Relaxed structures from a DFT study of interstitial O at the Si core of the Frank partial of vacancy type in SiC (P63mc)

They can include metastable forms and reference structures, such as a clean host or a free molecule. Learned potentials proposed many of the starting structures, and made any amorphous part.

The defect in the perfect supercell (C384OSi384, charge +2, net moment 1 μB), relaxed in r2SCAN:
769
Lattice="15.992 -20.1532 0 15.992 20.1532 0 0 0 12.3107" pbc="T T T"
C 10.662 -13.225 0.001
C 8.885 -10.7 0.001
C 14.215 -10.698 -0.001
Si 10.661 -10.075 0.001
Si 15.992 -10.073 -0.001
Si 21.324 -10.073 -0.001
C 10.661 -8.187 -0.001
C 15.992 -8.186 -0.001
C 21.323 -8.187 0.001
Si 7.109 -7.559 -0.001
Si 12.439 -7.556 -0.001
Si 17.769 -7.555 0.001
Si 23.099 -7.556 0.004
C 17.769 -5.662 0.001
C 23.099 -5.663 0.006
Si 15.992 -5.038 -0.001
Si 21.321 -5.038 0.004
Si 26.651 -5.041 0.009
C 15.992 -3.15 0
C 21.322 -3.15 0.005
C 26.654 -3.151 0.012
Si 19.545 -2.519 0.002
Si 24.875 -2.519 0.008
C 19.546 -0.625 0.003
C 24.88 -0.624 0.008
C 30.275 -0.61 0.029
Si 15.994 -0.001 0
Si 21.322 0 0.005
Si 26.654 0.002 0.013
C 15.994 1.887 0
C 21.323 1.888 0.004
C 26.655 1.889 0.006
Si 17.771 2.518 0.002
Si 23.099 2.52 0.006
Si 28.428 2.524 0.003
C 17.771 4.412 0.002
C 23.1 4.414 0.003
C 28.433 4.416 -0.001
Si 15.994 5.035 0
Si 21.323 5.037 0.002
Si 26.652 5.041 0.001
C 10.663 6.926 -0.001
C 15.993 6.923 0.002
C 21.324 6.925 0.002
Si 14.216 7.553 0.001
Si 19.547 7.554 0.001
Si 24.876 7.559 0.001
C 14.215 9.447 0.004
C 19.547 9.449 0.002
C 8.885 9.453 0
Si 10.662 10.075 0.003
Si 15.993 10.067 0.004
Si 21.324 10.073 0.001
C 10.661 11.963 0.006
C 15.992 11.956 0.005
C 21.324 11.962 -0.001
Si 12.437 12.591 0.008
Si 17.77 12.582 0.002
C 12.437 14.488 0.011
Si 15.989 15.079 0.001
C 15.996 16.975 0.006
Si 14.232 17.628 0.019
O 1.234 -0.187 0.959
Si 2.89 0.135 1.427
Si 15.099 -17.635 1.529
C 15.108 -15.743 1.532
Si 13.327 -15.113 1.537
Si 18.665 -15.102 1.531
C 13.329 -13.227 1.537
C 18.66 -13.22 1.535
Si 11.55 -12.594 1.539
Si 16.882 -12.589 1.535
C 11.551 -10.7 1.539
C 16.881 -10.698 1.537
C 22.212 -10.697 1.538
Si 7.997 -10.077 1.54
Si 13.327 -10.075 1.539
Si 18.659 -10.073 1.538
C 7.996 -8.188 1.538
C 13.327 -8.187 1.538
C 18.657 -8.187 1.539
C 23.988 -8.188 1.542
Si 9.773 -7.556 1.538
Si 15.104 -7.555 1.539
Si 20.434 -7.555 1.541
Si 25.764 -7.559 1.545
C 9.773 -5.662 1.536
C 15.104 -5.662 1.538
C 20.434 -5.662 1.542
C 25.764 -5.664 1.548
Si 7.997 -5.039 1.535
Si 13.327 -5.038 1.537
Si 18.657 -5.038 1.54
Si 23.986 -5.039 1.545
C 2.663 -3.174 1.532
C 13.328 -3.15 1.537
C 18.657 -3.15 1.541
C 23.988 -3.151 1.546
C 7.996 -3.149 1.533
Si 6.222 -2.519 1.531
Si 11.552 -2.519 1.535
Si 16.881 -2.519 1.538
Si 22.21 -2.519 1.543
C 6.227 -0.62 1.523
C 11.553 -0.625 1.534
C 16.882 -0.625 1.539
C 22.212 -0.625 1.543
C 27.552 -0.625 1.546
Si 8.01 0.004 1.53
Si 13.331 -0.001 1.537
Si 18.658 -0.001 1.541
Si 23.987 0 1.546
C 8.004 1.892 1.53
C 13.33 1.887 1.537
C 18.659 1.887 1.541
C 23.989 1.888 1.543
C 29.322 1.886 1.543
C 2.713 1.957 1.511
Si 9.782 2.521 1.534
Si 15.107 2.518 1.539
Si 20.435 2.519 1.543
Si 25.764 2.52 1.544
Si 4.49 2.57 1.523
C 4.459 4.444 1.529
C 9.777 4.415 1.535
C 15.106 4.412 1.539
C 20.436 4.413 1.541
C 25.766 4.414 1.541
Si 8.003 5.043 1.533
Si 13.329 5.036 1.538
Si 18.658 5.036 1.54
Si 23.987 5.038 1.541
C 7.999 6.929 1.536
C 13.328 6.923 1.54
C 18.659 6.923 1.541
C 23.989 6.926 1.54
Si 6.223 7.564 1.535
Si 11.551 7.555 1.538
Si 16.881 7.553 1.54
Si 22.212 7.557 1.54
C 11.549 9.449 1.541
C 16.881 9.446 1.543
C 22.212 9.451 1.54
Si 7.997 10.078 1.54
Si 13.326 10.069 1.544
Si 18.659 10.069 1.542
C 13.324 11.957 1.545
C 18.658 11.957 1.541
Si 15.1 12.578 1.545
Si 20.437 12.587 1.54
C 15.1 14.472 1.55
C 20.438 14.482 1.537
Si 13.325 15.106 1.549
Si 18.663 15.082 1.538
C 29.322 -3.149 1.552
Si 27.541 -2.521 1.55
Si 29.326 0.002 1.567
Si 16.833 17.412 1.623
C 16.637 19.178 1.948
C 3.507 -0.609 3.02
C 15.997 -18.295 3.063
Si 17.779 -17.636 3.068
C 17.77 -15.743 3.065
Si 15.994 -15.112 3.07
C 10.662 -13.227 3.078
C 15.994 -13.227 3.073
C 21.327 -13.218 3.076
Si 14.216 -12.593 3.076
Si 19.549 -12.589 3.074
C 8.885 -10.701 3.078
C 14.216 -10.7 3.077
C 19.547 -10.698 3.076
Si 10.662 -10.076 3.078
Si 15.993 -10.074 3.077
Si 21.324 -10.073 3.078
C 10.661 -8.188 3.076
C 15.992 -8.187 3.077
C 21.323 -8.187 3.079
Si 7.107 -7.557 3.078
Si 12.438 -7.556 3.077
Si 17.769 -7.555 3.078
Si 23.099 -7.556 3.082
C 7.105 -5.66 3.075
C 12.438 -5.662 3.076
C 17.769 -5.662 3.079
C 23.099 -5.662 3.084
Si 5.328 -5.039 3.075
Si 10.662 -5.038 3.075
Si 15.992 -5.038 3.077
Si 21.322 -5.038 3.081
Si 26.651 -5.042 3.087
C 15.993 -3.15 3.078
C 21.323 -3.15 3.082
C 26.652 -3.151 3.089
C 5.32 -3.143 3.069
C 10.662 -3.15 3.074
Si 3.538 -2.523 3.061
Si 8.886 -2.519 3.071
Si 14.216 -2.519 3.075
Si 19.545 -2.519 3.079
Si 24.873 -2.52 3.085
C 8.888 -0.624 3.069
C 14.217 -0.625 3.075
C 19.546 -0.625 3.08
C 24.876 -0.625 3.083
C 30.127 -0.645 3.148
Si 5.339 0.011 3.057
Si 10.667 0 3.073
Si 15.995 -0.001 3.078
Si 21.322 -0.001 3.082
Si 26.649 -0.002 3.089
C 5.338 1.898 3.064
C 10.666 1.888 3.073
C 15.994 1.887 3.078
C 21.323 1.887 3.081
C 26.654 1.886 3.083
Si 7.121 2.525 3.071
Si 12.443 2.519 3.076
Si 17.771 2.518 3.08
Si 23.099 2.519 3.082
Si 28.427 2.52 3.084
C 7.113 4.418 3.072
C 12.441 4.412 3.077
C 17.771 4.412 3.079
C 23.101 4.413 3.08
C 28.431 4.413 3.077
Si 10.665 5.037 3.075
Si 15.994 5.035 3.078
Si 21.323 5.037 3.079
Si 26.652 5.039 3.079
Si 5.341 5.053 3.075
C 10.663 6.925 3.077
C 15.993 6.923 3.08
C 21.324 6.925 3.08
Si 8.887 7.559 3.076
Si 14.216 7.553 3.079
Si 19.547 7.554 3.079
Si 24.877 7.558 3.078
C 14.214 9.446 3.082
C 19.547 9.448 3.081
C 8.884 9.452 3.079
Si 10.661 10.074 3.081
Si 15.992 10.066 3.083
Si 21.324 10.073 3.08
C 10.66 11.962 3.083
C 15.989 11.954 3.087
C 21.323 11.962 3.079
Si 12.436 12.588 3.086
Si 17.769 12.579 3.083
C 12.437 14.486 3.089
C 17.765 14.474 3.082
Si 15.967 15.043 3.122
Si 14.188 17.603 3.116
C 15.944 16.901 3.161
Si 31.86 -0.01 3.275
Si 15.097 -17.631 4.617
C 15.105 -15.742 4.608
Si 13.324 -15.113 4.614
Si 18.659 -15.113 4.607
C 13.328 -13.227 4.615
C 18.659 -13.226 4.61
Si 11.549 -12.594 4.616
Si 16.882 -12.592 4.612
C 11.551 -10.701 4.616
C 16.881 -10.7 4.614
C 22.212 -10.698 4.616
Si 7.996 -10.077 4.617
Si 13.327 -10.075 4.616
Si 18.658 -10.074 4.615
C 7.996 -8.188 4.615
C 13.327 -8.188 4.615
C 18.657 -8.187 4.616
C 23.987 -8.188 4.62
Si 9.773 -7.556 4.615
Si 15.104 -7.555 4.616
Si 20.434 -7.555 4.619
Si 25.764 -7.559 4.623
C 9.772 -5.661 4.614
C 15.104 -5.662 4.616
C 20.434 -5.662 4.62
C 25.763 -5.664 4.626
Si 7.995 -5.038 4.613
Si 13.327 -5.038 4.614
Si 18.657 -5.038 4.617
Si 23.986 -5.039 4.623
C 13.328 -3.15 4.614
C 18.658 -3.15 4.619
C 23.987 -3.15 4.625
C 29.299 -3.167 4.648
C 2.658 -3.148 4.611
C 7.992 -3.148 4.609
Si 6.215 -2.52 4.607
Si 11.552 -2.519 4.612
Si 16.881 -2.519 4.616
Si 22.209 -2.519 4.621
Si 27.525 -2.526 4.637
C 6.21 -0.623 4.596
C 11.553 -0.625 4.611
C 16.882 -0.625 4.616
C 22.21 -0.625 4.621
C 27.508 -0.63 4.644
Si 2.642 0.003 4.605
Si 7.998 0.002 4.604
Si 13.331 -0.001 4.614
Si 18.659 -0.001 4.619
Si 23.985 -0.001 4.624
C 2.664 1.886 4.604
C 8 1.889 4.609
C 13.33 1.887 4.614
C 18.659 1.887 4.618
C 23.988 1.887 4.621
C 29.312 1.886 4.625
Si 4.447 2.524 4.607
Si 9.779 2.52 4.612
Si 15.107 2.518 4.617
Si 20.435 2.518 4.62
Si 25.762 2.52 4.622
C 4.444 4.416 4.607
C 9.776 4.413 4.614
C 15.106 4.411 4.617
C 20.436 4.412 4.619
C 25.765 4.414 4.618
Si 8.002 5.041 4.612
Si 13.329 5.035 4.615
Si 18.659 5.035 4.618
Si 23.987 5.038 4.618
C 7.999 6.928 4.614
C 13.328 6.923 4.618
C 18.659 6.923 4.619
C 23.989 6.926 4.618
Si 6.223 7.563 4.614
Si 11.55 7.554 4.616
Si 16.882 7.552 4.618
Si 22.212 7.557 4.618
C 11.547 9.447 4.619
C 16.881 9.446 4.621
C 22.212 9.451 4.618
Si 7.997 10.078 4.618
Si 13.323 10.066 4.622
Si 18.659 10.069 4.621
C 13.319 11.951 4.625
C 18.658 11.958 4.621
Si 15.095 12.567 4.635
Si 20.434 12.592 4.618
C 20.432 14.49 4.614
Si 13.315 15.096 4.638
Si 18.654 15.106 4.616
C 0.871 -0.645 4.701
Si 29.264 -0.003 4.666
C 15.084 14.448 4.651
Si 16.864 17.603 4.652
Si 17.767 -17.63 6.146
C 17.769 -15.738 6.146
Si 15.993 -15.11 6.147
C 15.993 -13.225 6.15
Si 19.548 -12.592 6.149
C 5.328 -3.15 6.148
Si 3.553 -2.521 6.148
Si 8.885 -2.519 6.147
C 3.553 -0.624 6.128
C 8.885 -0.624 6.142
Si 5.332 0.003 6.14
Si 10.666 -0.001 6.148
C 5.333 1.89 6.143
C 10.665 1.887 6.15
Si 7.113 2.522 6.147
C 7.11 4.415 6.149
Si 5.334 5.042 6.148
C 15.988 -18.266 6.152
C 10.661 -13.225 6.156
C 21.325 -13.225 6.151
Si 14.215 -12.592 6.153
C 8.885 -10.7 6.156
C 14.216 -10.699 6.154
C 19.547 -10.699 6.153
Si 10.662 -10.075 6.155
Si 15.993 -10.074 6.153
Si 21.324 -10.074 6.155
C 10.661 -8.187 6.154
C 15.992 -8.187 6.154
C 21.322 -8.187 6.157
Si 7.108 -7.557 6.155
Si 12.438 -7.556 6.154
Si 17.769 -7.555 6.156
Si 23.099 -7.556 6.16
C 7.106 -5.662 6.152
C 12.438 -5.662 6.153
C 17.769 -5.662 6.156
C 23.099 -5.662 6.162
Si 5.33 -5.04 6.152
Si 10.662 -5.038 6.152
Si 15.992 -5.038 6.154
Si 21.322 -5.038 6.159
Si 26.646 -5.044 6.168
C 15.993 -3.15 6.155
C 26.644 -3.155 6.174
C 10.661 -3.15 6.15
C 21.323 -3.15 6.161
Si 14.216 -2.519 6.152
Si 19.545 -2.519 6.157
Si 24.868 -2.52 6.167
C 14.218 -0.625 6.152
C 19.546 -0.625 6.158
C 24.863 -0.626 6.169
C 30.192 -0.629 6.182
Si 15.995 -0.001 6.155
Si 21.322 -0.001 6.161
Si 26.631 0 6.176
Si 31.967 -0.002 6.2
C 15.995 1.886 6.155
C 21.323 1.887 6.159
C 26.648 1.888 6.163
Si 12.443 2.518 6.153
Si 17.771 2.518 6.157
Si 23.099 2.519 6.161
Si 28.422 2.525 6.162
C 12.441 4.412 6.154
C 17.771 4.412 6.157
C 23.1 4.413 6.158
C 28.429 4.417 6.155
Si 10.665 5.037 6.152
Si 15.994 5.035 6.156
Si 21.323 5.037 6.157
Si 26.65 5.041 6.156
C 10.663 6.924 6.155
C 15.994 6.922 6.158
C 21.324 6.925 6.157
Si 8.887 7.558 6.153
Si 14.216 7.553 6.157
Si 19.547 7.554 6.157
Si 24.876 7.559 6.156
C 14.215 9.446 6.16
C 19.547 9.449 6.159
C 8.884 9.451 6.156
Si 10.661 10.073 6.159
Si 15.994 10.065 6.163
Si 21.323 10.075 6.157
C 10.658 11.961 6.162
C 15.993 11.951 6.167
C 21.323 11.964 6.156
Si 12.433 12.586 6.166
Si 17.768 12.588 6.16
C 12.429 14.48 6.173
C 17.765 14.486 6.158
Si 15.982 15.095 6.173
C 15.979 16.985 6.184
Si 14.202 17.624 6.178
Si 15.096 -17.621 7.684
C 15.102 -15.731 7.686
Si 13.323 -15.108 7.692
Si 18.661 -15.109 7.683
C 13.326 -13.222 7.693
C 18.659 -13.223 7.688
Si 11.548 -12.592 7.694
Si 16.883 -12.588 7.687
C 11.55 -10.699 7.694
C 16.882 -10.697 7.691
C 22.212 -10.699 7.693
Si 7.996 -10.076 7.695
Si 13.327 -10.074 7.693
Si 18.659 -10.073 7.692
C 7.996 -8.188 7.693
C 13.327 -8.187 7.692
C 18.657 -8.186 7.694
C 23.987 -8.189 7.698
Si 9.773 -7.557 7.693
Si 15.104 -7.555 7.693
Si 20.434 -7.555 7.696
Si 25.763 -7.559 7.702
C 9.773 -5.662 7.691
C 15.104 -5.662 7.693
C 20.434 -5.662 7.698
C 25.761 -5.665 7.707
Si 7.997 -5.039 7.69
Si 13.327 -5.038 7.691
Si 18.657 -5.037 7.695
Si 23.984 -5.039 7.702
C 2.664 -3.151 7.691
C 7.997 -3.15 7.688
C 13.328 -3.151 7.691
C 18.658 -3.15 7.697
C 23.985 -3.151 7.706
C 29.311 -3.156 7.715
Si 6.223 -2.519 7.684
Si 11.552 -2.519 7.689
Si 16.881 -2.519 7.694
Si 22.208 -2.519 7.701
Si 27.534 -2.522 7.71
C 0.893 -0.63 7.695
C 6.226 -0.624 7.673
C 11.554 -0.625 7.686
C 16.882 -0.625 7.694
C 22.208 -0.625 7.702
C 27.533 -0.626 7.71
Si 2.67 0.001 7.671
Si 8.004 0.001 7.681
Si 13.331 -0.001 7.69
Si 18.658 -0.001 7.697
Si 23.982 0 7.707
Si 29.303 0.002 7.711
C 2.667 1.889 7.679
C 8.001 1.889 7.684
C 13.331 1.887 7.691
C 18.659 1.887 7.696
C 23.986 1.888 7.701
C 29.314 1.891 7.699
Si 4.447 2.524 7.682
Si 9.779 2.52 7.688
Si 15.107 2.518 7.694
Si 20.435 2.519 7.698
Si 25.76 2.522 7.701
C 4.444 4.417 7.686
C 9.776 4.414 7.691
C 15.106 4.411 7.695
C 20.436 4.412 7.697
C 25.764 4.415 7.697
Si 8.001 5.04 7.688
Si 13.33 5.036 7.693
Si 18.659 5.035 7.695
Si 23.986 5.039 7.696
C 7.998 6.927 7.691
C 13.328 6.923 7.695
C 18.659 6.923 7.696
C 23.988 6.927 7.695
Si 6.222 7.561 7.689
Si 11.552 7.556 7.693
Si 16.882 7.552 7.697
Si 22.211 7.557 7.695
C 11.55 9.449 7.697
C 16.883 9.445 7.7
C 22.212 9.452 7.695
Si 7.997 10.077 7.695
Si 13.327 10.07 7.699
Si 18.659 10.072 7.698
C 13.325 11.958 7.703
C 18.658 11.962 7.697
Si 15.101 12.585 7.704
Si 20.435 12.594 7.695
C 15.098 14.479 7.71
C 20.433 14.49 7.692
Si 13.321 15.106 7.709
Si 18.657 15.11 7.694
Si 16.877 17.625 7.707
Si 15.988 -20.146 9.189
C 15.99 -18.254 9.217
Si 17.771 -17.622 9.213
C 17.77 -15.731 9.223
Si 15.993 -15.097 9.219
C 10.661 -13.224 9.233
C 15.994 -13.216 9.226
C 21.325 -13.223 9.227
Si 14.214 -12.588 9.23
Si 19.549 -12.588 9.225
C 8.885 -10.7 9.233
C 14.215 -10.697 9.232
C 19.547 -10.697 9.23
Si 10.661 -10.075 9.233
Si 15.993 -10.073 9.231
Si 21.324 -10.073 9.232
C 10.662 -8.187 9.231
C 15.992 -8.186 9.232
C 21.322 -8.186 9.234
Si 7.109 -7.558 9.232
Si 12.439 -7.556 9.232
Si 17.769 -7.555 9.233
Si 23.099 -7.556 9.238
C 7.108 -5.663 9.23
C 12.439 -5.662 9.231
C 17.769 -5.662 9.234
C 23.098 -5.663 9.24
Si 5.333 -5.041 9.229
Si 10.663 -5.039 9.229
Si 15.992 -5.038 9.232
Si 21.321 -5.038 9.237
Si 26.65 -5.041 9.245
C 10.664 -3.151 9.228
C 15.993 -3.15 9.233
C 21.321 -3.15 9.239
C 26.652 -3.151 9.25
C 5.333 -3.15 9.226
Si 3.56 -2.52 9.222
Si 8.889 -2.519 9.225
Si 14.216 -2.519 9.23
Si 19.545 -2.519 9.236
Si 24.874 -2.52 9.244
C 3.572 -0.623 9.2
C 8.897 -0.625 9.217
C 14.217 -0.625 9.23
C 19.545 -0.625 9.236
C 24.877 -0.625 9.245
C 30.208 -0.623 9.242
Si 5.349 0.003 9.21
Si 10.671 0 9.224
Si 15.994 -0.001 9.233
Si 21.321 0 9.24
Si 26.651 0.001 9.248
C 5.339 1.891 9.219
C 10.668 1.888 9.226
C 15.994 1.887 9.233
C 21.323 1.888 9.238
C 26.651 1.889 9.24
Si 7.118 2.524 9.223
Si 12.444 2.519 9.23
Si 17.771 2.518 9.235
Si 23.098 2.52 9.239
Si 28.422 2.526 9.233
C 7.112 4.417 9.227
C 12.442 4.413 9.231
C 17.771 4.412 9.235
C 23.1 4.414 9.236
C 28.428 4.419 9.232
Si 5.337 5.044 9.223
Si 10.666 5.038 9.229
Si 15.994 5.035 9.233
Si 21.323 5.037 9.235
Si 26.65 5.042 9.234
C 10.664 6.926 9.232
C 15.993 6.922 9.235
C 21.324 6.925 9.235
Si 8.887 7.559 9.23
Si 14.217 7.554 9.234
Si 19.547 7.555 9.234
Si 24.875 7.559 9.233
C 14.216 9.448 9.237
C 19.547 9.449 9.235
C 8.885 9.453 9.233
Si 10.662 10.075 9.236
Si 15.994 10.069 9.238
Si 21.324 10.075 9.235
C 10.66 11.963 9.239
C 15.993 11.958 9.24
C 21.323 11.964 9.233
Si 12.436 12.591 9.242
Si 17.769 12.59 9.237
C 12.435 14.488 9.248
C 17.768 14.489 9.236
Si 15.989 15.105 9.242
C 15.989 16.997 9.248
Si 14.212 17.63 9.247
Si 15.088 -17.583 10.734
C 0.906 -0.618 10.696
C 6.251 -0.624 10.739
Si 2.696 0.012 10.719
C 15.1 -15.709 10.755
Si 13.319 -15.1 10.767
Si 18.665 -15.099 10.756
C 13.324 -13.218 10.77
C 18.661 -13.217 10.764
Si 11.547 -12.59 10.771
Si 16.882 -12.587 10.766
C 11.549 -10.698 10.772
C 16.881 -10.696 10.77
C 22.213 -10.697 10.77
Si 7.997 -10.077 10.773
Si 13.326 -10.073 10.771
Si 18.659 -10.072 10.77
C 7.997 -8.188 10.771
C 13.327 -8.187 10.771
C 18.657 -8.186 10.771
C 23.988 -8.188 10.775
Si 9.774 -7.557 10.771
Si 15.104 -7.555 10.771
Si 20.434 -7.555 10.774
Si 25.764 -7.558 10.778
C 9.774 -5.663 10.769
C 15.104 -5.662 10.771
C 20.434 -5.662 10.776
C 25.763 -5.664 10.782
Si 7.999 -5.04 10.768
Si 13.327 -5.038 10.77
Si 18.657 -5.038 10.773
Si 23.986 -5.039 10.779
C 8 -3.151 10.766
C 13.328 -3.15 10.77
C 18.657 -3.15 10.774
C 23.987 -3.151 10.781
C 2.667 -3.142 10.768
C 29.325 -3.146 10.793
Si 6.228 -2.521 10.761
Si 11.552 -2.519 10.767
Si 16.88 -2.519 10.772
Si 22.209 -2.519 10.777
Si 27.544 -2.521 10.787
C 11.554 -0.625 10.766
C 16.881 -0.625 10.772
C 22.211 -0.625 10.778
C 27.555 -0.623 10.79
Si 8.021 0.002 10.754
Si 13.331 -0.001 10.769
Si 18.658 -0.001 10.775
Si 23.987 0 10.782
Si 29.323 0.01 10.776
C 2.676 1.897 10.751
C 8.008 1.891 10.76
C 13.33 1.887 10.769
C 18.658 1.887 10.774
C 23.988 1.888 10.778
C 29.32 1.897 10.771
Si 4.459 2.531 10.755
Si 9.784 2.522 10.765
Si 15.107 2.518 10.772
Si 20.435 2.519 10.776
Si 25.762 2.522 10.778
C 4.448 4.423 10.763
C 9.779 4.415 10.767
C 15.106 4.412 10.772
C 20.436 4.413 10.774
C 25.765 4.415 10.774
Si 8.004 5.043 10.764
Si 13.33 5.036 10.77
Si 18.658 5.036 10.773
Si 23.987 5.039 10.774
C 7.999 6.93 10.768
C 13.328 6.924 10.773
C 18.659 6.924 10.774
C 23.989 6.927 10.773
Si 6.224 7.565 10.765
Si 11.552 7.556 10.771
Si 16.882 7.553 10.773
Si 22.211 7.557 10.773
C 11.55 9.45 10.774
C 16.882 9.447 10.776
C 22.212 9.451 10.773
Si 7.998 10.078 10.773
Si 13.327 10.07 10.777
Si 18.659 10.07 10.774
C 13.325 11.959 10.779
C 18.659 11.96 10.773
Si 15.101 12.583 10.777
Si 20.435 12.593 10.772
C 15.099 14.477 10.777
C 20.434 14.491 10.77
Si 13.325 15.111 10.784
Si 18.658 15.111 10.771
Si 16.883 17.628 10.776
Si 15.976 -20.02 12.081
C 3.629 -0.616 12.245
C 15.99 -18.197 12.263
Si 17.789 -17.588 12.276
C 17.775 -15.715 12.296
Si 15.992 -15.102 12.302
C 15.992 -13.22 12.307
C 21.328 -13.216 12.304
Si 14.214 -12.589 12.309
Si 19.549 -12.588 12.305
C 19.547 -10.697 12.309
C 7.108 -5.663 12.307
C 12.439 -5.662 12.309
Si 5.334 -5.043 12.307
Si 10.662 -5.039 12.308
C 5.332 -3.151 12.305
C 10.663 -3.15 12.307
Si 3.559 -2.523 12.303
Si 8.888 -2.519 12.304
Si 14.216 -2.519 12.308
C 8.891 -0.623 12.301
C 14.217 -0.625 12.308
Si 5.395 0.009 12.269
Si 10.669 0 12.305
C 5.352 1.9 12.294
C 10.667 1.889 12.305
Si 7.128 2.53 12.297
Si 12.444 2.519 12.308
C 7.117 4.421 12.303
C 12.442 4.413 12.309
Si 10.666 5.038 12.307
Si 5.344 5.055 12.297
Si 8.887 7.56 12.308
C 17.77 14.478 12.309
